r2SCAN+rVV10 run on a-Ta₃N₅, one Ar atom (remark: not checked against measurements; a learned potential made the glass; in some cells a lower path may be missing, or what the saddle joins is unconfirmed, or the barrier is only a lower bound for its path, or counted from a lower form of the glass) finished: median Ea for diffusion (highest transition state on the easiest route through the glass vs. the most stable site, n = 5 cells) = 4.73 eV, migration energy Em including zero-point energy (highest point of the easiest path across the glass, relative to the most stable site, 5-cell median) = 4.74 eV